Zn$_2$GeSiN$_4$ in I-4, No. 82, point defect Bi$_{Ge}$, 1 in every 4 substituted
functional: DFT (r2SCAN)
net spin moment of the cell: 0.999 μB
largest spin moment on one atom: 0.167 μB

iron trigallide in P4$_2$/mnm, No. 136, point defect Nb$_{Fe}$, 1 in every 8 substituted
functional: DFT (r2SCAN)
remark: doubtful
net spin moment of the cell: 1 μB
largest spin moment on one atom: 1.439 μB